DFT results

PET-OMat-S (machine-learned potential) run on Co₄Ag₃ (space group #139) finished: frequency of the lowest Γ-point optical mode (negative values denote imaginary frequencies) = 59.07 cm⁻¹
PET-OMat-S (machine-learned potential) run on NbWOs6 (space group P-3m1) finished: frequency of the lowest Γ-point optical mode (negative values denote imaginary frequencies) = 78.04 cm⁻¹
r²SCAN run on alpha-UH₂O₄, under biaxial strain of +2% in the (100) plane finished: frequency of the lowest Γ-point optical mode (negative values denote imaginary frequencies) = 50.46 cm⁻¹, orientationally averaged electronic relative permittivity εr,∞ = 3.707, n∞ (orientational average) = 1.925 [measured: unstrained UH2O4 (β, Pbca): refractive index 1.745 (at 589 nm, middle principal value)]
SevenNet-0 (machine-learned potential) run on Mn₂Nb₅ (space group #139) finished: frequency of the lowest Γ-point optical mode (negative values denote imaginary frequencies) = 49.97 cm⁻¹
SevenNet-0 (machine-learned potential) run on Mg₂Cd₃ZnS₆ (space group #10) finished: frequency of the lowest Γ-point optical mode (negative values denote imaginary frequencies) = -80.05 cm⁻¹
rVV10 run on C10H4Cl5NO2S (space group P-1), -3% uniaxial strain along [001] finished: frequency of the lowest Γ-point optical mode (negative values denote imaginary frequencies) = 35.05 cm⁻¹
GGA-PBEsol run on Sr₂Mg₂ZnHg₃Si₄ (space group #8) finished: frequency of the lowest Γ-point optical mode (negative values denote imaginary frequencies) = 38.10 cm⁻¹
rVV10 run on C₄Te₆ (space group #14), at 4 GPa finished: frequency of the lowest Γ-point optical mode (negative values denote imaginary frequencies) = 32.52 cm⁻¹
PET-OMAD-S (machine-learned potential) run on MgAuCl₃ (space group #148) finished: frequency of the lowest Γ-point optical mode (negative values denote imaginary frequencies) = 21.28 cm⁻¹
EAM (force field) run on Co₂NiPd (space group #11) finished: frequency of the lowest Γ-point optical mode (negative values denote imaginary frequencies) = 65.51 cm⁻¹
MACE-MPA-0 (machine-learned potential) run on La6BiSbS6 (space group Cm) finished: frequency of the lowest Γ-point optical mode (negative values denote imaginary frequencies) = 30.87 cm⁻¹
MACE-MPA-0 (machine-learned potential) run on Ta4Fe3 (space group P6/mmm) finished: frequency of the lowest Γ-point optical mode (negative values denote imaginary frequencies) = 84.40 cm⁻¹
PET-MAD-S 1.6 (machine-learned potential) run on Sr₂PdH₄ (space group #139) finished: frequency of the lowest Γ-point optical mode (negative values denote imaginary frequencies) = 94.39 cm⁻¹
GGA-PBEsol run on V₅Zn₂Al (space group #139) finished: frequency of the lowest Γ-point optical mode (negative values denote imaginary frequencies) = 139.5 cm⁻¹
EAM (force field) run on Co4Pt5Cu (space group P4/mmm) finished: frequency of the lowest Γ-point optical mode (negative values denote imaginary frequencies) = 42.04 cm⁻¹
PET-OMat-S (machine-learned potential) run on FeNi₅As (space group #123) finished: frequency of the lowest Γ-point optical mode (negative values denote imaginary frequencies) = 141.9 cm⁻¹
GGA-PBEsol run on Nb₅MnRh₄ (space group #123) finished: frequency of the lowest Γ-point optical mode (negative values denote imaginary frequencies) = 25.73 cm⁻¹
PET-MAD-S 1.6 (machine-learned potential) run on Zn₄S₂SeTe (space group #156) finished: frequency of the lowest Γ-point optical mode (negative values denote imaginary frequencies) = 26.66 cm⁻¹
PET-MAD-S 1.6 (machine-learned potential) run on Cs₄TlAs₃ (space group #25) finished: frequency of the lowest Γ-point optical mode (negative values denote imaginary frequencies) = 11.74 cm⁻¹
HISS run on BaPbO₂ (space group #123) finished: frequency of the lowest Γ-point optical mode (negative values denote imaginary frequencies) = -293.7 cm⁻¹
DFT-LDA run on NiAl₂ (space group #225), in the NiSi₂ lattice finished: frequency of the lowest Γ-point optical mode (negative values denote imaginary frequencies) = 349.6 cm⁻¹
EAM (force field) run on NiAg (space group #51) finished: frequency of the lowest Γ-point optical mode (negative values denote imaginary frequencies) = 75.43 cm⁻¹
SevenNet-l3i5 (machine-learned potential) run on Sn₂Ge₅Se₃Te₄ (space group #8) finished: frequency of the lowest Γ-point optical mode (negative values denote imaginary frequencies) = 16.84 cm⁻¹
rVV10 run on C10H4Cl4N2O2 (space group C2/c) finished: frequency of the lowest Γ-point optical mode (negative values denote imaginary frequencies) = 22.62 cm⁻¹